DFT results

Q: What does rev-vdW-DF2 give for the reaction Ir(Me-amd)(CO)2* → Ir(CO)2* + Me-amd* on Ir(111) precovered with 5.0 C2H5 per nm² (1.61 nm² cell, Me-amd: N,N'-dimethylacetamidinate) (remark: the barrier may be far too high, as the path may not begin at the reactant's lowest pose; the saddle has no imaginary mode on a rigid slab; the saddle is mainly another motion than the bond's breaking)?
A: The Ir-N separation at the saddle point for the dissociating bond is 2.11 Å, the net Bader charge on the adsorbate in the activated complex is -0.31 e and the change in forward activation energy on including zero-point energy is 0.02 eV.